AlGaS3 [#9] (+0.75% (001) biaxial strain) was studied in r2SCAN, where its hole eff. mass (directional harmonic avg.) equals 1.454 m_e, its strain energy equals 0.369 meV atom⁻¹ and its average in-plane stress (tensile positive) equals 0.502 GPa.

BaLiTeF [P4/nmm] was studied in LDA, where its hole eff. mass (directional harmonic avg.) equals 0.604 m_e, its modulus of rigidity (Hill average) equals 24.32 GPa, its Young's modulus (Voigt–Reuss–Hill average) equals 61.39 GPa, its C11 equals 86.37 GPa and its C12 equals 21.32 GPa.